cristobalite-like GeSe₂ (I4̄2d), molybdenum replacing germanium (Mo_Ge)
functional: HSE06 hybrid DFT
remark: less sure for a partly filled d or f shell; the host's gap may be too narrow
transition level above valence band (+1/0): 0.82 eV
transition level below conduction band (+1/0): 1.66 eV

anatase TiO2 (I41/amd), interstitial Ni
functional: DD-RSH-CAM
remark: this charge state isn't settled
distance from the Ni atom to its nearest neighbour, O (charge +4): 1.82 Å
distance from the Ni atom to its nearest neighbour, O (charge +2): 1.94 Å
distance from the Ni atom to its nearest neighbour, O (charge 0): 1.93 Å

Br in place of one Ru atom 3.9 Å below the stepped Ru(10-15) surface
functional: RPBE on rescaled rev-vdW-DF2 geometries
remark: the same calculation in rev-vdW-DF2 missed its lab check on pure metals
substitution energy (Br taken from gaseous HBr minus ½ H2, Ru returned to solid Ru): 4.67 eV

graphite(0001), one impact of a neutral 5 eV Ar atom, incident at 60° from the normal, on a line that passes 1.62 Å from C at the top and 0.99 Å from C at the top, slab at 0 K, depths below the host's highest atom, negative above it
functional: r2SCAN molecular dynamics
remark: one trajectory, not a mean
distance from the projectile to its nearest atom (at 88.4 fs): 2.76 Å
distance from the projectile to its nearest atom (at 104 fs): 2.99 Å
distance from the projectile to its nearest atom (at 119.6 fs): 3.17 Å
distance from the projectile to its nearest atom (at 150.7 fs): 3.48 Å
distance from the projectile to its nearest atom (at 166.3 fs): 3.65 Å